Compound	Symmetry	Theory	Result
BaGaSn	#186	r2SCAN	calculated density 5.65 g cm⁻³; E_compound − E_competing phases -4 meV/atom; cohesive energy 3.38 eV/atom; DOS at the Fermi level 0.42 per eV per atom
CeFe2P2	#139	r2SCAN	heat of formation -0.9 eV/atom
LiAlS2	#33	HSE06	calculated min. direct gap 5.40 eV
TaNiB	#62	PBEsol, at 300 K with vibrations	V(300 K) from PBEsol including phonons 10.82 Å³/atom
NiMnWO6	#102	r2SCAN+U	site magnetic moment (max.) 2.59 μB; magnetisation μ_0M 0.00 T; E(lowest non-FM order) − E(FM) -20.4 meV per magnetic atom
KRhZn4	#123	r2SCAN	shear modulus G 10 GPa; Young modulus 27 GPa
CsGaBr3	#225	HSE06	calculated energy gap 1.1 eV
Sr2V2O7	C2/m	r2SCAN	magnetic moment per atom 0.0 μ_B/atom